Simulation summary

According to DFT (PBE), W₄S₇Se [No. 156] (at 1 GPa) has an electron effective mass m* of 0.52 m_0.
At the DFT (LDA) level, a two-dimensional crystal of PbSnO₂ (+1% uniaxial strain in its plane, at right angles to a shortest lattice vector) shows an electron effective mass m* of 1.12 m_0.
At the DFT (LDA) level, Pb₂ZrTiO₆ [No. 25] (-2.25% biaxial strain in the (100) plane, other dimensions held) shows an electron effective mass m* of 0.29 m_0.
At the DFT (PBEsol) level, In4GaP5 [Imm2] (-3.6% uniaxial strain along [001]) shows an electron effective mass m* of 0.06 m_0.